1. pristine (100) surface of TiN, reaction MoO2(acac)2 → C10H13MoO6* + H* (by C-H scission, on the surface's metal atoms; MoO2(acac)2 = bis(acetylacetonato)dioxomolybdenum) at a full inhibitor layer of butanethiol (bound by BuSH → C4H9S* + ½ H2; 5.6 per nm²), lateral cell area 1.78 nm², under 10 Pa of gas: transition-state theory on rev-vdW-DF2//r2SCAN+rVV10 (remark: not checked against measurements; from a constrained structure, not a true saddle; the reference layer relaxed to a lower form; with estimated vibrations) log10 of the probability of reaction per gas-surface collision at 250 °C -45.3